Calculated properties

r²SCAN with semicore states run on amorphous oxide of In and Ga in the atomic ratio 2:1, In atom (bonded to 5 O at 2.05 to 2.39 Å), defect-free, melt-quenched sample 2 (remark: such values missed their lab check, which had only other elements; a learned potential made the glass; the sign means little, as η is near 1) finished: ¹¹⁵In quadrupole coupling C_Q (eQV_zz/h) = -302 MHz
r²SCAN run on amorphous oxide of In and Zn in the atomic ratio 2:1, In atom (bonded to 5 O; to 6 O without the defect; 3.30 Å from the defect) at interstitial H (charge -1; as H on metal; nearest metals Zn at 1.7 Å, In at 2.0 Å, Zn at 2.7 Å, In at 2.8 Å and In at 3.2 Å) (remark: such values missed their lab check, which had only other elements; a learned potential made the glass; usually not the lowest form at this charge; the sign means little, as η is near 1) finished: ¹¹⁵In quadrupole coupling C_Q (eQV_zz/h) = 162 MHz, asymmetry parameter η of the electric field gradient tensor = 1
r²SCAN run on amorphous In-Ga-Zn-O (In:Ga:Zn = 4:1:1), In atom (neighbours O at 2.12, 2.14, 2.15 and 2.15 Å; H at 1.81 Å; nearest metal In at 3.17 Å; 1.81 Å from the defect) at interstitial H (charge -1; as H on metal; nearest metals In at 1.8 Å, In at 2.0 Å, In at 2.4 Å, In at 3.2 Å and In at 3.6 Å) (remark: such values missed their lab check, which had only other elements; a learned potential made the glass; the structure isn't a minimum in HSE06; usually not the lowest form at this charge; includes a lasting rearrangement of the glass; the sign means little, as η is near 1) finished: ¹¹⁵In quadrupole coupling C_Q (eQV_zz/h) = 262 MHz, asymmetry parameter η of the electric field gradient tensor = 0.97
LAK on r²SCAN geometries run on amorphous InGaZnO4 with a low mass density of 4.75 g cm⁻³, In atom (bonded to 4 O; 3.86 Å from the defect) at an O vacancy (charge 0; the missing O was bonded to 3 In; nearest metals In at 1.8 Å, In at 1.9 Å, In at 2.3 Å, Ga at 3.2 Å and Zn at 3.6 Å) (remark: such values missed their lab check, which had only other elements; a learned potential made the glass) finished: ¹¹⁵In quadrupole coupling C_Q (eQV_zz/h) = -113 MHz